{"compound": "(NH4)3Si4H8Cl3", "space_group": "P2, monoclinic", "method": "DFT (r2SCAN)", "magnetic moment per atom [μB/atom]": 0.00}
{"compound": "vacancy-ordered double perovskite Cs2SnBr6", "space_group": "Fm-3m, cubic", "method": "r2SCAN+rVV10", "magnetic moment per atom [μB/atom]": 0.00}